First-principles data

gas-phase reaction WEt5 → WHEt4 + C2H4 | transition-state theory on PBE0-D3(BJ) (remark: not checked against measurements; the saddle lies below the separated products) | base-10 logarithm of the high-pressure limiting rate constant (in s⁻¹) at 200 °C 1.6 | base-10 logarithm of the high-pressure limiting rate constant (in s⁻¹) at 300 °C 3.6 | base-10 logarithm of the high-pressure limiting rate constant (in s⁻¹) at 400 °C 5.0
tetragonal (P42/nmc) Hf0.5Zr0.5O2 with Ti on 6.25% of the cation sites, clamped to the polar phase's (111) plane at +1% biaxial strain, in its own lowest orientation, one quasi-random Hf15Zr15Ti2O64 cell | r²SCAN+rVV10 (remark: not checked against measurements) | shortest pseudocubic lattice parameter 5.040 angstrom | intermediate pseudocubic lattice parameter 5.078 angstrom | length of the longest pseudocubic cell edge 5.215 angstrom
an O vacancy near the interface of amorphous HfO2 on amorphous InGa3Zn2O8, 2.6 Å into the amorphous InGa3Zn2O8 from interface 2, total charge +2, reaction: H in the O vacancy + H on a nearby anion → the vacancy + H2 | r²SCAN + transition-state theory with a kT/h prefactor (remark: one path at one site in one model; not checked against measurements) | log10 of the backward rate constant in s⁻¹, including ZPE correction, at 125 °C 10.5 | log10 of the backward rate constant in s⁻¹, including ZPE correction, at 400 °C 11.7
cubic boron arsenide (F-43m), substitutional Sb impurity at the B site (Sb(B)), charge 0, atom: As with 3 B at 2.03 to 2.05 Å and 1 Sb at 2.51 Å, 2.5 Å from the defect | PBEsol ΔSCF on r²SCAN geometries (remark: such values missed their lab check; less sure, as charge may have moved towards the hole) | As 3d core-level binding energy shift from the defect-free crystal -0.12 eV
the aqueous equilibrium [Fe(H2O)6]³⁺ + C3H2O4²⁻ ⇌ [Fe(C3H2O4)(H2O)4]⁺ + 2 H2O, ligand, in any protonation state: malonate | r²SCAN-D4/SMD//B3LYP-D4 with 12 explicit outer waters (remark: the same calculation in ωB97M-V/SMD missed its lab check; the method's mean absolute error on like measurements is 1.9 log units) | log10 of the association constant at 25 °C 13.7
Mo(CH2CHCHCH) adsorbed on Mo(110) | r²SCAN+rVV10//rev-vdW-DF2 (remark: the same calculation in rev-vdW-DF2 missed its lab check) | E_form (ref. Mo(s), CH4(g), H2(g)) 3.67 eV
alpha-quartz silica (P3_221), C interstitial defect (C(i)), N↑ − N↓ equivalent to 0 μB at q = +2 and 1 μB at q = +1 | hybrid DFT (HSE06) (remark: the same atoms are lower as another defect; one charge is never the lowest (negative U); other motions may carry the capture; the carrier changes its orbital on the way; one vibration describes it poorly; such barriers missed their lab check, and real ones can be far lower) | non-radiative electron-capture barrier by Marcus theory, starting from charge state +2 0.23 eV
TiC (Fm-3m), randomly placed Si atoms on Ti sites, 2.9 per 100 lattice sites, or 6% of the Ti sites | DFT (PBEsol) | density of states at the Fermi level 0.14 states/(eV atom)